Task: estimate the DD-RSH-CAM result for the point defect B_Cd in wurtzite CdSe.
Answer: distance from the B atom to its nearest neighbour, Se (charge +1) 2.12 Å and displacement of the B atom from the lattice site (charge +1) 0.01 Å

Q: What does r2SCAN+rVV10//rev-vdW-DF2 give for HF on the (211) surface of iridium (remark: the same calculation in rev-vdW-DF2 missed its lab check on binding energies)?
A: The harmonic free energy of adsorption at 10 Pa (200 °C) is 0.55 eV, the harmonic free energy of adsorption at 10 Pa (300 °C) is 0.74 eV and the harmonic free energy of adsorption at 10 Pa (400 °C) is 0.93 eV.

Q: What does DFT (PBEsol) give for the bcc Mo(110) / 7.1 Cl atoms per nm² / bcc W(110) junction (lowest layer listed first, strain within 0.3%, close-packed rows parallel) (remark: the same calculation in r2SCAN missed its lab check; an idealized interface; a lower structure may exist)?
A: The work of separation (at the weakest cut) is 1.90 J/m².

Q: What does r2SCAN on PBEsol geometries give for amorphous solid Mo65C35 (formed by rapid cooling of the melt) (remark: some light atoms bonded to each other; a learned potential made the glass)?
A: The density of states at the Fermi level is 0.52 states/(eV atom).

Task: estimate the HSE06 on r2SCAN geometries result for a Zn atom (bonded to 5 O at 2.00 to 2.29 Å) in InGaZnO4 with an amorphous structure (pristine, quenched model 6) (remark: such values missed their lab check; a learned potential made the glass).
Answer: quadrupole coupling C_Q of ⁶⁷Zn 9.8 MHz

Task: estimate the r2SCAN+rVV10//rev-vdW-DF2 result for solid Ti(C5H10NO2)4 (C5H10NO2 has SMILES CCN(CC)C(=O)[O-]) (molecular crystal, space group P21/c, 4 formula units per primitive cell, an ordered model of a disordered crystal) (remark: the same calculation in rev-vdW-DF2 missed its lab check on differences between like compounds; a free molecule wasn't fully relaxed).
Answer: static sublimation energy (no vibrations) 213.0 kJ/mol and sublimation enthalpy at 298 K (estimated as the static energy minus 2RT) 208.0 kJ/mol

Task: estimate the HSE06 hybrid DFT result for a B_Si-Ga_Si pair in Si (global-minimum configuration found for each charge state).
Answer: relaxation volume (charge -1, Fermi level at the valence band top) -12.8 Å³, relaxation volume (charge -1, Fermi level at the conduction band bottom) -9.9 Å³, slope of the formation energy with tensile biaxial strain in the (001) plane (charge -1, Fermi level at the valence band top) 98 meV/%, slope of the formation energy with tensile strain under uniaxial stress along [110] (charge -1, Fermi level at the valence band top, minimum over orientations) 28 meV/% and slope of the formation energy with tensile strain under uniaxial stress along [110] (charge -1, Fermi level at the valence band top, maximum over orientations) 64 meV/%

Q: What does PBEsol + Boltzmann transport with a constant mean free path give for A15 V3Sb [Pm-3n, #223] (r2SCAN lattice parameters and atomic positions) (remark: the same calculation in r2SCAN missed its lab check)?
A: The apparent carrier density from the size of the mean Hall coefficient at 295 K is 1.00 ×10²² cm⁻³ and the Hall mobility at 295 K per nm of mean free path is 2.33 cm²/(V s).